DFT results

Q: What does r²SCAN give for a (001)-oriented surface of Ca3V2O8 (space group No. 12) (Ca-terminated, with 3 O beneath, from the bulk band edges)?
A: The electron affinity is 0.68 eV.

Task: estimate the HSE06 result for a (100)-oriented surface of Ag3Sn2Ge3P6 (space group No. 217) (terminated by a half-occupied layer of Ge, with 2 Sn beneath, from the bulk band edges).
Answer: electron affinity 4.10 eV

Q: What does HSE06 give for the (120) surface of GeF2 (space group Pnma) (ending in F over Ge, from the bulk band edges)?
A: The electron affinity is 2.43 eV.

Task: estimate the HSE06 result for the (100) surface of Mg2CdSeS2 (space group Cmc21) (ending in MgS over MgS, from the bulk band edges).
Answer: electron affinity 3.50 eV